Computed values

* periodic (110) heterostructure of alternating BaTiO3 and BaZrO3 perovskite layers, 3 and 1 cation planes in turn, stress-free: r2SCAN+rVV10 (remark: not checked against measurements) energy relative to 0.75 perovskite BaTiO3 + 0.25 perovskite BaZrO3 16.6 meV per formula unit